Formula & Space group & System & Theory & C$_{Q}$(⁷³Ge) [MHz] & Voronoi spin population of the atom [electrons] \\
\hline
rutile GeO2 & P42/mnm & Ni on Ge's site, charge -2, spin 1, about D2h symmetry, nucleus: Ge with 6 O at 1.81 to 1.96 Å, 3.39 Å from the atom with the most spin, mean of 4 alike & r2SCAN on HSE06 geometries & -11.4 & 0.002 \\